K₄CdAs₂ [R3̄m, No. 166] by DFT (PBE) -> formation enthalpy -0.44 eV/atom
EuB₂S₄ [I422, No. 97] by r2SCAN+rVV10 -> maximum local moment m_max 6.86 μB, magnetisation μ_0M 0.63 T, energetic preference for ferromagnetism over the lowest-lying alternative ordering 2 meV per magnetic atom
Ba₃Sb₂B₄Se₁₀ [C2, No. 5] by r2SCAN+rVV10 -> ρ_calc 4.72 g cm⁻³, E_coh 4.24 eV/atom
RbLiReCl₆ [Pmmm, No. 47] by r2SCAN+rVV10 -> magnetic moment per atom 0.00 μB per atom